First-principles data

formula & symmetry & case & theory & Seebeck coefficient at 300 K and a carrier concentration of 1e+18 cm⁻³ [uV/K] & Seebeck coefficient at 300 K and a carrier concentration of 1e+19 cm⁻³ [uV/K] & Seebeck coefficient at 300 K and a carrier concentration of 1e+20 cm⁻³ [uV/K] & Seebeck coefficient at 300 K and a carrier concentration of 1e+21 cm⁻³ [uV/K] \\
\hline
Y4Te2SeS4 & C2/m & holes & HSE06 with spin–orbit coupling & 571 & 376 & 201 & 86 \\